First-principles data

Task: estimate the HSE06 result for PdSi3P4 (I-42m).
Answer: clamped-ion dielectric permittivity ε(∞) 14.0, refractive index 3.74, birefringence δ 0.164, sub-gap reflectivity R 0.335 and electronic contribution to the polarizability 28.3 Å³ per formula unit

Q: What does r²SCAN give for TiNiAs (Pnma)?
A: The nearest-neighbour bond length d(Ni–As) is 2.33 Å and the nearest-neighbour bond length d(Ti–As) is 2.61 Å.